First-principles data

DFT (r2SCAN) gives the (11-20) facet of cesium sodium manganese hydride (Cs2NaMnH6) [P-3m1] (6.2 Å thick film) an ionization potential of 1.68 eV.

MS1 gives an indium dibromide(001) slab [Pnna] (5.2 Å thick film) an ionization potential of 6.72 eV.

BEEF-vdW predicts that the (100) surface of Ag5F4Br [I4/m] (3.9 Å film) has an ionization potential of 5.62 eV.

hybrid DFT (HSE06) predicts that the (100) surface of Sr2TiPtO6 [I4/m] (11.0 Å film) has an ionization potential of 6.48 eV.

BEEF-vdW predicts that a nanosheet of ordered PtS0.75Se1.25 (remark: doubtful) has an ionization potential of 5.87 eV.

hybrid DFT (HSE06) gives a nanosheet of ordered MoSe0.5Te1.5 [P2/m] (4 layers thick) an ionization potential of 5.21 eV.

HSE03 predicts that the (001) facet of yttrium silver selenide (YAgSe2) [P212121] (20.4 Å thick film) has an ionization potential of 6.28 eV.

hybrid DFT (HSE06) predicts that the (11-20) facet of hafnium platinum nickel silicide (Hf2PtNiSi2) [R3m] (8.3 Å thick film) has an ionization potential of 4.15 eV.

hybrid DFT (HSE06) predicts that an ordered PbS0.5Se0.5(100) slab [Fmmm] (10.6 Å thick film) has an ionization potential of 4.64 eV.

revTPSS gives a (110) thin film of silver bromide (thickness of about 14 Å, with substitution of the outermost Ag by Na) an ionization potential of 4.46 eV.

r2SCAN+D3(BJ)-ATM gives an yttrium fluoroselenide(101) slab [P4/nmm] (10.1 Å thick film) an ionization potential of 4.58 eV.

revTPSS gives the (11-20) surface of NiAs-type MgTe [P63/mmc] (6.3 Å film) an ionization potential of 5.48 eV.

HISS gives a nanosheet of calcium tin sulfide (CaSn2S5) [Pmmn] (1L) an ionization potential of 7.40 eV.

DFT (LDA) predicts that the (100) surface of BeZn3S4 [I-42m] (5.2 Å film) has an ionization potential of 6.28 eV.

DFT (PBEsol) predicts that the (010) surface of TlHClBr [Cm] (7.5 Å film) has an ionization potential of 6.11 eV.

GAM predicts that a (001) thin film of zinc tungstate (t_film ≈ 8 Å, surface ∥ parent {101}_tet, Se replacing the outermost O) has an ionization potential of 5.56 eV.

DFT (LDA) predicts that the (11-20) facet of strontium aluminum arsenide (SrAl2As2) [P63/mmc] (4.0 Å thick film) has an ionization potential of 3.68 eV.

r2SCAN+D3(BJ) predicts that the (110) facet of tin sulfide (Sn5S6) [C2/m] (11.8 Å thick film) (remark: doubtful: the cells may differ in a second way, such as a distortion that only some of them made, so their differences needn't come from the stated change) has an ionization potential of 5.24 eV.

hybrid DFT (HSE06) predicts that the (010) facet of cesium sodium hydride (CsNa2H3) [Immm] (9.5 Å thick film) has an ionization potential of 4.56 eV.

hybrid DFT (HSE06) gives a RbSnCl2I(110) slab [P21/m] (9.2 Å thick film) an ionization potential of 6.64 eV.

HSE12 predicts that an ordered In0.5Al0.5As0.5Sb0.5(100) slab [Pmn21] (19.5 Å thick film) has an ionization potential of 5.40 eV.

hybrid DFT (HSE06) gives an ordered In0.5Ga0.5Sb(110) slab [Pmc21] (15.4 Å thick film) an ionization potential of 4.83 eV.

DFT (LDA) predicts that the (100) facet of thallium bismuth selenide (Tl5BiSe4) [C2/m] (8.4 Å thick film) has an ionization potential of 4.56 eV.

r2SCAN+rVV10+SOC predicts that a nanosheet of antimony trisulfide [P21/c] (4 layers thick) has an ionization potential of 5.90 eV.

hybrid DFT (HSE06) predicts that a Pb6Se5Te(10-10) slab [P-3m1] (3.8 Å thick film) has an ionization potential of 4.76 eV.

TM predicts that a barium zincate(010) slab [Pna21] (11.0 Å thick film) has an ionization potential of 3.60 eV.

rev-vdW-DF2 predicts that a BaSiSe3(001) slab [C2/m] (10.7 Å thick film) has an ionization potential of 5.17 eV.

DFT (LDA) predicts that a nanosheet of InSb3S6 [P21/m] (1L) has an ionization potential of 5.71 eV.

hybrid DFT (HSE06) predicts that a sheet of Pt3TeS4Se (remark: doubtful) has an ionization potential of 5.97 eV.

N12 gives an ordered Sr0.5Ca0.5CuP(11-20) slab [P-3m1] (6.0 Å thick film) an ionization potential of 3.59 eV.

DFT (PBEsol) predicts that a LiSeAsS(010) slab [Cm] (7.9 Å thick film) has an ionization potential of 5.29 eV.

hybrid DFT (HSE06) predicts that the (11-20) surface of ZnSe [R3m] (6.0 Å film) has an ionization potential of 6.45 eV. As measured, ZnSe (F-43m) has an ionisation energy of 6.7 eV (sum of band gap and electron affinity).